First-principles data

Compound	Case	Theory	Remark	Result
phosphosilicate glass with one P to eight Si (modelled as Si32P4O74)	one Ar atom, at one cell's bottleneck, in a ring of 7 Si, 2 P and 9 O atoms, centred 1.83 Å from the nearest atom of the undisturbed glass, closest contact Ar to O 2.58 Å, at the transition state	r2SCAN+rVV10	the glass is a bond-switching model	Ar Bader charge 0.00 e; maximum displacement d_max of any glass atom 0.88 Å; glass strain energy 0.71 eV
a-SiCN:H with 21 at.% H (modeled as Si46N32C26H28)	one Ar atom, saddle-point configuration, bottleneck ring of one model cell (6 Si, 3 C, 3 N), center-to-nearest-atom distance 0.64 Å in the undisturbed glass, minimum contact distance 2.30 Å (Ar···H)	r2SCAN+rVV10	the glass is a bond-switching model; bonds of the glass change	Ar Bader charge -0.08 e; maximum displacement d_max of any glass atom 1.67 Å; glass strain energy 2.34 eV; residual strain energy after gas removal 1.32 eV